rev-vdW-DF2 predicts that Rh(cyclo[CCHCHCHCH])(CH2CHCHCH2) adsorbed on Rh(111) has a shortest adsorbate-surface Rh-Rh bond length of 2.48 Å, a shortest C-Rh distance (adsorbate C, surface Rh) of 2.12 Å, a d_max(Rh-C) within the adsorbate of 2.14 Å and a longest C-C bond length in the adsorbate of 1.49 Å.